DFT results

Compound & Space group & Case & Theory & Result \\
\hline
NiSb & Fm-3m & - & WC & density of states within about 0.2 eV of the Fermi energy 0.631 states/eV per atom; mean magnitude of the group velocity on the Fermi surface 8.901 10⁵ m/s \\
rhombohedral SnTiC$_2$ & No. 166 & at 3 GPa & r2SCAN meta-GGA & density of states within about 0.2 eV of the Fermi energy 0.165 states/eV per atom; mean magnitude of the group velocity on the Fermi surface 5.024 10⁵ m/s \\
KLaRu2O6 & P4/mmm & -1.2% uniaxial strain along [001] & DFT (PBE) & density of states within about 0.2 eV of the Fermi energy 0.659 states/eV per atom; energy relative to the unstrained structure 1.276 meV/atom; σ$_{uniaxial}$ (tensile > 0) -2.130 GPa \\
trigonal Cu$_2$CdSiO$_4$ & No. 164 & - & DFT (PBEsol) & density of states within about 0.2 eV of the Fermi energy 0.458 states/eV per atom; largest atomic spin magnetic moment 0.000 μB \\